Ti₂LaKO₆ (P4/mmm, tetragonal) by PBE => frequency of the lowest Γ-point optical mode (negative values denote imaginary frequencies) -112.6 cm-1, mean clamped-ion dielectric constant 6.435
NbWMo2 (Fm-3m) by PBEsol => DOS near E_F (about ±0.2 eV) 0.488 states/eV per atom, average Fermi velocity 6.965 10⁵ m/s
Zn₃CoMnBe₃ (P4̄m2, tetragonal), +3% [110]/[001] shear strain by MACE-MPA-0 (machine-learned potential) => strain energy 3.056 meV atom⁻¹, τ 2.951 GPa
ordered Ge₀.₅Si₀.₅O₂ (P6₃, hexagonal), under 6 GPa by PBE => ΔV/V -10.96 %
B3 MgO, in the ZnO lattice by LDA => B_0 139 GPa [measured: unstrained MgO (magnesiowustite): bulk modulus = 160 GPa (isothermal)]
Pt₂PdS₃ (Cmc2₁, orthorhombic) by PET-MAD-S 1.6 (machine-learned potential) (remark: without LO-TO splitting) => highest optical phonon frequency at Γ 445 cm-1
InGa2P2Sb (Imm2) by PET-OMat-S (machine-learned potential) => formation energy -0.2 eV atom⁻¹
TiBaO₂S (Pm, monoclinic) by revPBE (remark: doubtful: it includes the strain energy of another functional's geometry) => formation energy -2.6 eV atom⁻¹
Sn₂GeSeTe₂ (P3̄m1, trigonal) by PBE => V/N 29 Å^3/atom
Ge₂BiSbTeSe₄ (Cm, monoclinic), biaxially strained by -1.2% in the (100) plane by PBEsol => mean in-plane stress (negative in compression) -1.461 GPa
CaMn₂SbBi (P3m1, trigonal) by LDA => V/N 23 Å^3/atom
corundum-type Ta₂Mg₄O₉ by PBEsol => frequency of the lowest Γ-point optical mode (negative values denote imaginary frequencies) 74.59 cm-1, mean clamped-ion dielectric constant 3.837, direction-averaged n(0) 1.959, birefringence (n_e − n_o) -0.020
alpha-quartz SiO₂, under biaxial strain of -3% in the (0001) plane, other dimensions fixed by Vashishta (force field) => strain energy 6.635 meV atom⁻¹, mean in-plane stress (negative in compression) -3.012 GPa
ZnCu₆Ge (P6̄m2, hexagonal), biaxially strained by -1.6% in the (0001) plane by PBEsol => V/N 12 Å^3/atom
AlSb by HSE06 => calculated energy band gap 1.8 eV [measured: band gap = 1.58 eV (zincblende, 300 K)]
PbAs₂O₆ (P3̄1m, trigonal), under 10 GPa by HSE06 => calculated energy band gap 3.6 eV